Simulation summary

According to PW91, a neutral Pt_Ir center in IrPtSi₂ (P2₁/m) (32-atom supercell, elemental reference states) (remark: doubtful: it includes the strain energy of another functional's geometry) has a defect formation energy of 0.2 eV.
At the PBE+D3(BJ) level, a neutral V_S center (site 2 of 3) in Hf₂S₃Te (P3m1) (24-atom supercell, elemental reference states) shows a defect formation energy of 4.4 eV.
According to DFT (r2SCAN), a neutral V_Mo center (site 1 of 2) in TiMoN₂ (P3m1) (32-atom supercell, elemental reference states) (remark: doubtful: it includes the strain energy of another functional's geometry) has a defect formation energy of 2.0 eV.
At the DFT-PBEsol level, a neutral V_Mg center (site 1 of 3) in Mg₃Zn₄S₆Se (P1) (28-atom supercell, elemental reference states) shows a defect formation energy of 5.7 eV.
According to PET-OMat-S (machine-learned potential), a neutral Sn_Te center (next to 3 Pb and 3 Sn) in PbCdSnTe₃ (P3m1) (24-atom supercell, elemental reference states) has a defect formation energy of 1.6 eV.
According to DFT-PBEsol, a neutral P_Al center (site 2 of 6) in Al₆P₄AsSb (Cm) (36-atom supercell, elemental reference states) has a defect formation energy of 2.7 eV.
At the DFT-PBEsol level, a neutral Ta_Ag center in AgTaS₃ (Cmcm) (30-atom supercell, elemental reference states) shows a defect formation energy of 1.1 eV.
At the AM05 level, a neutral V_Ti center (next to 4 Ge and 6 Si) in TiGeSi (F222) (36-atom supercell, elemental reference states) (remark: doubtful: it includes the strain energy of another functional's geometry) shows a defect formation energy of 3.8 eV.
At the PBE+D3 level, a neutral V_S center (site 3 of 3) in Zn₅S₃Se₂ (Cm) (30-atom supercell, elemental reference states) (remark: doubtful: it includes the strain energy of another functional's geometry) shows a defect formation energy of 3.7 eV.
At the DFT (LDA) level, a neutral Nb vacancy in Ta2NbC3 (P-3m1) (24-atom cell, from the pure elements) (remark: doubtful: it includes the strain energy of another functional's geometry) shows a defect formation energy of 4.9 eV.
According to PET-OMat-S (machine-learned potential), a neutral V_S center (site 2 of 3) in Mo₂S₃Te (P3m1) (24-atom supercell, elemental reference states) (remark: doubtful: it includes the strain energy of another functional's geometry) has a defect formation energy of 3.0 eV.
According to SevenNet-l3i5+D3(BJ) (machine-learned potential), a neutral Se vacancy in Se (P3121) (under -0.8% of biaxial strain in the (0001) plane, 27-atom cell, from the pure elements) has a defect formation energy of 0.8 eV.
According to DFT (LDA), a neutral V_B center in Re₂AlB₂ (Cmmm) (25-atom supercell, elemental reference states) has a defect formation energy of -0.8 eV.
According to DFT-PBE, a neutral Sn_Li center in LiPd₂Sn (Fm-3m) (32-atom supercell, elemental reference states) has a defect formation energy of 1.4 eV.
At the rev-vdW-DF2 level, a neutral Se vacancy (next to 6 Sb) in GeSb2Se4 (R3m) (28-atom cell, from the pure elements) shows a defect formation energy of 1.7 eV.
At the DFT-PBE level, a neutral B interstitial in rutile VO2 (P42/mnm) (24-atom cell, V-rich) (remark: doubtful: it includes the strain energy of another functional's geometry) shows a defect formation energy of -1.7 eV.
At the DFT-PBE level, a neutral Hf_Ta center in HfTaN₂ (P-6m2) (36-atom supercell, elemental reference states) (remark: doubtful) shows a defect formation energy of -1.3 eV.
According to SevenNet-l3i5 (machine-learned potential), a neutral Si vacancy in ZnSiO3 (C2/m) (30-atom cell, from the pure elements) has a defect formation energy of 12.8 eV.
According to DFT (r2SCAN), a neutral Si vacancy (site 3 of 7) in Ta2W2GeSi7 (Cm) (36-atom cell, from the pure elements) has a defect formation energy of 2.6 eV.
At the PET-OMat-S (machine-learned potential) level, a neutral V_Ag center in KAgTe (P4/nmm) (24-atom supercell, elemental reference states) shows a defect formation energy of 0.4 eV.
At the DFT-PBEsol level, a neutral Li_Ta center in ferroelectric lithium tantalate (R3c) (40-atom supercell, elemental reference states) shows a defect formation energy of 13.7 eV.
At the DFT-PBEsol level, a neutral V_O center (next to 2 Hf) in Ba₂HfZrO₆ (P4/mmm) (30-atom supercell, elemental reference states) (remark: doubtful) shows a defect formation energy of 6.7 eV.
At the DFT-PBE level, a neutral Nᵢ center in MoN (molybdenum mononitride) (P6₃/mmc) (Mo-rich environment, 32 atoms per supercell) shows a defect formation energy of 3.8 eV.
At the DFT-PBE level, a neutral Ta_Nb center in Zr₂TaNbN₄ (P-6m2) (32-atom supercell, elemental reference states) shows a defect formation energy of 0.1 eV.